{"formula": "HfO2 (amorphous, 6.7 surface OH per nm²)", "case": "C atom (bonded to 3 H and C) of intact adsorbed HNEtMe, at a coverage of 0.84/nm²", "xc": "HSE06 ΔSCF on r2SCAN+rVV10 geometries", "remark": "not checked against measurements; one small patch, and a learned potential made the glass", "core-level C 1s binding-energy shift (relative to C bonded to 3 H and C in gaseous HNEtMe) [eV]": -0.84}
{"formula": "α-cristobalite SiO2(101) slab with single (Q3) silanols at a coverage of 4.9 nm⁻²", "case": "C atom (in C5H14InO; bonded to 3 H and In; one of 2 alike) of reacted InMe2(OiPr) (turned into C5H14InO (with H from the slab, on O)), at a coverage of 0.61/nm²", "xc": "r2SCAN ΔSCF on r2SCAN+rVV10 geometries", "remark": "not checked against measurements; other products may be lower", "core-level C 1s binding-energy shift (relative to C bonded to 3 H and In in gaseous InMe2(OiPr)) [eV]": -0.27, "initial-state part of the C 1s shift (relative to C bonded to 3 H and In in gaseous InMe2(OiPr)) [eV]": 0.34}
{"formula": "β-Si3N4 (0001) facet functionalized with NH2 at 6.0/nm² and NH at 6.0/nm²", "case": "C atom (in a molecule with no bond to the surface; bonded to H, 2 C and Hf; one of 5 alike) of intact adsorbed HfCp(NMe2)3, at a coverage of 0.67/nm²", "xc": "PBEsol ΔSCF on r2SCAN+rVV10 geometries", "remark": "not checked against measurements", "C 1s CLS (zero at C attached to H, 2 C and Hf in gas-phase Hf(C5H5)(NMe2)3) [eV]": -0.80}
{"formula": "Al2O3 (amorphous, 7.2 surface OH per nm²)", "case": "C atom (bonded to O and 3 C; one of 4 alike) of intact adsorbed Hf(OtBu)4, at a coverage of 0.45/nm²", "xc": "PBEsol ΔSCF on r2SCAN+rVV10 geometries", "remark": "not checked against measurements; one small patch, and a learned potential made the glass; the surface is metastable, as it has a lower form; partly dissociated, with a bond stretched by over 18%; a bond of the surface opens", "core-level C 1s binding-energy shift (relative to C bonded to O and 3 C in gaseous Hf(OtBu)4) [eV]": -0.41}
{"formula": "Ru(0001), with a quarter layer of O in hcp hollows (2×2)", "case": "C atom (bonded to 3 H and Pt; C-Pt 2.14 Å) of intact adsorbed Pt(MeCp)Me3, coverage 0.99 per nm²", "xc": "r2SCAN ΔSCF on r2SCAN+rVV10 geometries", "remark": "not checked against measurements; partly dissociated, with a bond stretched by over 18%", "C 1s XPS chemical shift vs. C bonded to 3 H and Pt in gas-phase (MeCp)PtMe3 (adsorbate-free surface work function added) [eV]": -0.78, "initial-state part of the C 1s shift (relative to C bonded to 3 H and Pt in gaseous Pt(MeCp)Me3, after adding the adsorbate-free surface's work function) [eV]": 1.81, "final-state (screening) part of the C 1s shift (relative to C bonded to 3 H and Pt in gaseous Pt(MeCp)Me3, after adding the adsorbate-free surface's work function) [eV]": -2.59}